Computed values

BaAg6Au6 (Immm) | DFT-r2SCAN | minimum Ag–Ag interatomic distance 2.76 Å | minimum Au–Au interatomic distance 2.77 Å | d_NN(Ag–Au) 2.79 Å | d_NN(Ba–Ag) 3.43 Å
Zr2MnGe2 (P4/mbm) | DFT-r2SCAN | 4p-projected electron count per Ge site in the occupied bands 3.1 | Ge 4p-band center vs. E_F (occupied states) -3.39 eV
TaAu5 (C2/m) | DFT-r2SCAN | formation enthalpy 0.01 eV/atom
Hf6RuZn5 (Cmmm) | DFT-r2SCAN | imaginary part of the interband dielectric function at 0.5 eV 45 | imaginary part of the interband dielectric function at 0.75 eV 39 | imaginary part of the interband dielectric function at 1 eV 42 | imaginary part of the interband dielectric function at 1.25 eV 37 | imaginary part of the interband dielectric function at 1.5 eV 32 | imaginary part of the interband dielectric function at 2 eV 26
C16H17IN2O3 (P-1) | r²SCAN+rVV10 | average net Bader charge per C atom 0.27 e | average net Bader charge per H atom 0.12 e | average net Bader charge per O atom -1.25 e | average net Bader charge per N atom -1.34 e | average net Bader charge per I atom 0.16 e
Mg5Pt6In (Immm) | DFT-r2SCAN | Re(ε) at 633 nm -6.8 | imaginary part of the dielectric function at 633 nm 16
Ti3Zn3C (Fd-3m) | DFT-r2SCAN | average Bader volume of Ti 10.7 Å3 | average Bader volume of Zn 16.3 Å3 | average Bader volume of C 14.1 Å3
SrThP2 (R-3m) | r²SCAN + spin-orbit coupling | energy separation of the spin-split valence bands 0.00 meV | valence-band spin-splitting coefficient α 0.00 eV Å | SOC-induced conduction-band spin splitting 0.00 meV | conduction-band spin-splitting coefficient α 0.00 eV Å
La3Al2Sn4 (C2/m) | DFT-r2SCAN | elastic stiffness constant C44 17.3 GPa | elastic stiffness constant C55 19.1 GPa | elastic stiffness constant C66 41.8 GPa | elastic stiffness constant C15 5.5 GPa | elastic stiffness constant C25 0.0 GPa | elastic stiffness constant C35 -9.4 GPa
beta-CdP2 (P4_32_12) | DFT-r2SCAN | effective mass of electrons 0.60 m_0
MnAu8In2 (Immm) | DFT-r2SCAN | bulk modulus 119 GPa
Cu3PSe2S2 (Pmn2_1) | DFT-r2SCAN | occupied S 3p band centre relative to the VBM -4.81 eV